First-principles data

At the HSE06 level, ordered BaCaSi0.5Ge0.5Se4 in Pm, no. 6 (lattice fixed to that of Ba2Ca2SiGeS8) (remark: without LO-TO splitting) shows a highest Γ-point phonon frequency of 473 cm⁻¹.
According to GGA-PBEsol, CsLi2F3 in I4/mmm, no. 139 (remark: without LO-TO splitting) has a highest Γ-point phonon frequency of 427 cm⁻¹.